Within RPBE//r²SCAN+rVV10, the ligand transfer F* + HI → I* + HF, which hands I to a top Hf atom (originally bonded to 5 F and 3 O) on F-covered monoclinic HfO$_2$($\bar{1}$11), 18.3 F atoms/nm² (cell area 1.31 nm²) (remark: not checked against measurements; the starting site has a lower form; the surface is metastable, as it has a lower form) is found to have an adsorption energy before reaction (negative if bound) of 0.28 eV, an energy of reaction between the separated reactants and the separated products of 0.86 eV, a reaction energy to the adsorbed products, referenced to the separated reactants, excluding desorption of 1.40 eV and a desorption energy of the gaseous reaction product of -0.54 eV. the reaction SiClI2* → SiClI* + I* on Si-terminated NbSi2(10-12) was studied in RPBE//rev-vdW-DF2, where its forward activation barrier from the adsorbed reactant equals 0.10 eV. Within r²SCAN on HSE06 geometries, a vacancy of C next to a vacancy of Si in 4H-SiC (P63mc) (4H polytype, charge -3, spin 1/2, on the hexagonal site of C and the quasi-cubic site of Si, about Cs symmetry, nucleus: C with 4 Si at 1.87 to 1.90 Å, 4.82 Å from the atom with the most spin, mean of 2 alike) is found to have a ∫(ρ↑ − ρ↓) dV over the atom's Voronoi cell of 0.036 electrons. Within rev-vdW-DF2, an in-plane V_S–V_S divacancy in free-standing monolayer 1T-ZrS$_2$ (remark: a shallow level, mostly set by the cell's size; depends on the cell's size; such values missed their lab check) is found to have a donor level (+/0) above E$_v$ of 0.93 eV, a donor level (+/0) below E$_c$ of 0.21 eV and an absolute (+1/0) transition level (vacuum level = 0) of -5.67 eV. polar orthorhombic HfO$_2$ whose cation sites are 6.25% Gd and 6.25% Sc, with 3.12% of the O sites vacant to compensate (fully relaxed, one Hf$_{28}$Gd$_2$Sc$_2$O$_{62}$ special quasirandom structure (SQS), single-domain, x_1 along the long axis and x_3 along P, with P referenced to fluorite) was studied in r²SCAN+rVV10, where its clamped-ion e33 equals 0.53 C/m2, its e33 − e33^(0), with e33^(0) the clamped-ion term equals -1.69 C/m2 and its clamped-ion C33 equals 437 GPa. Within PBE0-D3(BJ), the gas-phase reaction ReBr4 → ReBr3 + Br (remark: a ground state's spin is unsure) is found to have a d$_{reactant}$(Re-Br), leaving ligand of 2.370 Å, a Σ(Wiberg-Mayer bond orders) to the leaving ligand of 0.99, a relaxed force constant (1/compliance constant) of the scissile bond of 228 N/m, a net Bader charge on the leaving group in the reactant of -0.36 e and a D$_e$ (frozen fragment geometries) of 315 kJ mol⁻¹. Within DD-PBE0 on r²SCAN geometries, atomic K incorporated interstitially in silicon-rich a-SiN:H ([H] = 13 at.%) (+1 charge state, Fermi level at the middle of the gap, averaged over supercells using the most stable site in each) (remark: not checked against measurements; the glass is a bond-switching model) is found to have a solution energy (atomic K reference) of -2.02 eV. dissociative electron attachment to gas-phase AlH$_2$I yielding H⁻ and AlHI was studied in r²SCAN-D4//ωB97X-D3(BJ) (remark: not checked against measurements), where its thermodynamic threshold energy at 0 K equals 2.63 eV. the Ti-adatom defect on free-standing monolayer PdSe$_2$ in the pentagonal phase was studied in DFT-HSE06 (remark: such sites, shapes and spins missed their lab check), where its separation between the Ti atom and its closest neighbour, Se, for q = -1 equals 2.32 Å, its Ti Bader charge, charge state -1 equals 1.55 e, its net spin polarization N_↑ − N_↓ in the -2 charge state equals 0.0 μ_B, its separation between the Ti atom and its closest neighbour, Se, for q = -2 equals 2.34 Å and its Ti Bader charge, charge state -2 equals 1.65 e. Within DFT-r2SCAN, an In atom (bonded to 6 O at 2.04 to 2.49 Å) in amorphous In-Ga-Zn oxide (In:Ga:Zn = 5:1:3) (defect-free, quenched sample 2) (remark: such values missed their lab check, which had only other elements; a learned potential made the glass) is found to have a ¹¹⁵In quadrupolar coupling constant C_Q of 281 MHz and an electric field gradient asymmetry parameter of 0.72. An interstitial Ti atom in monoclinic ordered In$_{0.125}$Al$_{0.875}$N (Cm, No. 8) (atomically ordered alloy) was studied in DFT-r2SCAN, where its Q$_{Bader}$(Ti), q = +4 equals 1.96 e, its Q$_{Bader}$(Ti), q = +3 equals 1.64 e, its Q$_{Bader}$(Ti), q = +2 equals 1.28 e and its Q$_{Bader}$(Ti), q = +1 equals 0.88 e. SiI$_3$* dissociation to SiI$_2$* + I* on the NiSi(111) surface exposing both Ni and Si was studied in r²SCAN+rVV10//rev-vdW-DF2 (remark: not checked against measurements; the surface itself rearranges; a bond is so stretched that an adsorbate may be little more than its pieces), where its reaction energy for separately adsorbed reactants and products equals -1.11 eV. Within r²SCAN on r²SCAN+rVV10 geometries, a C atom (bonded to H and 2 C, and to Rh of the surface; one of 6 alike) of intact adsorbed benzene on bare Rh(111) (coverage 1.01 per nm²) is found to have a net Bader charge of the carbon atom in the ground state of -0.10 e, a Bader atomic charge q(C) in the core-hole final state, hole charge counted of -1.18 e and a screening electrons gained by the adsorbate with the core hole (Bader count, which overstates charge transfer) of 0.84. The reaction SiMe3(NMe2) → SiMe3* + NMe2* (SiMe3(NMe2) = (dimethylamino)trimethylsilane) on Ru(0001) slab carrying a complete H adlayer in the fcc hollows (supercell area of 1.01 nm²) was studied in optB88-vdW//r²SCAN+rVV10 (remark: not checked against measurements), where its final-state energy with products adsorbed, relative to reactants at infinite separation equals 0.65 eV. the reaction H$_2$O + B(OH)$_2$(NHSiH$_3$) → SiH$_3$(NH$_2$) + B(OH)$_3$ in aqueous solution (pure water as a continuum only, non-dissociated solutes at 1 mol/L) was studied in LC-ωPBE-D3(BJ)/SMD//B3LYP-D4 (remark: checked against only a few measurements), where its G(products) − G(reactants) at 25 °C equals -24.4 kJ mol⁻¹. Within LC-ωPBE-D3(BJ)/SMD//B3LYP-D4, the aqueous cleavage of the Si-O bond of Si(CH3)2(OH)-OH (a cluster model of a low-k organosilicate) by HF with H3O⁺ (3 further explicit waters, etchant at 1 mol/L, its parts already together, direct path with no adduct) (remark: this method missed its lab check) is found to have a G(reactant complex) − G(separated reactants) at 25 °C of 13.2 kJ mol⁻¹, a Gibbs free energy of the transition state (Si–F formation, Si–O cleavage, 3 H transfers) relative to the separated reactants at 25 °C of 62.1 kJ mol⁻¹ and a Gibbs energy ΔG of the post-reactive complex relative to the reactants at infinite separation (25 °C) of -9.8 kJ mol⁻¹. An O atom (bonded to 4 In; 3.34 Å from the defect) at interstitial H (charge -1; as H on metal; nearest metals Zn at 1.6 Å, In at 2.1 Å, Ga at 2.7 Å, In at 2.8 Å and In at 3.3 Å) in amorphous In-Ga-Zn oxide (In:Ga:Zn = 2:2:1) was studied in DFT-r2SCAN (remark: such values missed their lab check; a learned potential made the glass; usually not the lowest form at this charge; includes a lasting rearrangement of the glass), where its ¹⁷O QCC (C_Q) equals -2.59 MHz and its electric field gradient asymmetry parameter equals 0.59. AlMe2Cl adsorbed on bare Cu(110) (coverage 0.93 per nm², intact) was studied in r²SCAN+rVV10, where its distortion energy of the surface on adsorption equals 0.12 eV, its adsorbate contribution to the deformation energy equals 1.59 eV, its interaction term of the adsorption energy, with adsorbate and surface in their deformed geometries equals -3.73 eV and its dispersion component of the adsorption energy from the nonlocal correlation functional equals -0.52 eV. Within HSE06 on r²SCAN geometries, an O atom (bonded to 3 In; 3.32 Å from the defect) at an O vacancy (charge 0; the missing O was bonded to 2 In and 1 Ga; nearest metals Ga at 1.9 Å, In at 1.9 Å, In at 2.4 Å, Zn at 3.3 Å and Zn at 3.4 Å) in amorphous InGaZnO$_4$ with a low mass density of 4.75 g cm⁻³ (remark: such values missed their lab check; a learned potential made the glass; the structure isn't a minimum in HSE06) is found to have a ¹⁷O QCC (C_Q) of 5.48 MHz. adsorption system of ClF$_3$ on hydroxylated ZrO$_2$($\bar{1}$11) (monoclinic phase), 4.5 bridging OH nm^-2 (0.75 intact molecules per nm²) was studied in r²SCAN+rVV10 (remark: at best metastable, as a reacted form is lower in r2SCAN+rVV10), where its Q$_{Bader}$(adsorbate), net equals -0.46 e and its E$_{vac}$(after adsorption) − E$_{vac}$(before adsorption) equals 0.71 eV. Within optB88-vdW on rev-vdW-DF2 geometries, an ordered monolayer of the phosphonic acid C2H7O3P (R-PO(OH)2 → RPO3H* + ½ H2, R = ethyl) on bare Co(0001) (4.76 molecules per nm², 1 per cell) (remark: not checked against measurements; uncertain by about 0.2 μB) is found to have a spin moment change Δm$_s$ of the FM slab on coating of 0.0 μB per molecule. Within r²SCAN+rVV10, Mg-doped monoclinic HfO$_2$ (P21/c) with Mg on 3.12% of cation sites and charge-compensating vacancies on 1.56% of O sites (in-plane cell vectors of the polar phase's (111) plane scaled by 0% biaxial strain, own orientation of lowest energy, one special quasi-random Hf$_{31}$MgO$_{63}$ cell) (remark: not checked against measurements; the monoclinic phase is strongly distorted) is found to have a shortest axis of the pseudocubic unit cell of 5.044 Å, a middle pseudocubic lattice parameter of 5.158 Å and a maximum pseudocubic lattice parameter of 5.378 Å. Within one-shot HSE06 on r²SCAN+rVV10 orbitals and geometries, a vacuum-separated HfO$_2$ (101) slab containing 6 cation planes and constructed from the tetragonal structure (space group P42/nmc) (indexed on a 3.6 × 3.6 × 5.2 Å cell, bare, doped with 1 Y for Hf and 1 interstitial H per 45 Å² cell, dopants in the outermost cation layer) (remark: the same calculation in r2SCAN+rVV10 missed its lab check; the doped film is only metastable; the doped film is only metastable with the dopants in the middle) is found to have a ΔE$_{seg}$ of Y from the middle of the slab (favorable if < 0) of -2.311 eV per Y. Within DFT-r2SCAN, the O-O pair (O$_{\mathrm{i}}$–O$_{\mathrm{i}}$) in beta-Si$_3$N$_4$ (charge 0, C1 symmetry, atom: the defect's N, with 1 N and 1 Si as neighbours) (remark: further local modes may be missing) is found to have a N-N-Si angle of 135 °.